{"formula": "C10H12Br10S8", "sg": "P-1", "case": "(121) facet, H-terminated, with H and C3H2S4Br4 beneath, from the bulk band edges", "xc": "r²SCAN+rVV10", "ionization potential (IP) [eV]": 5.57}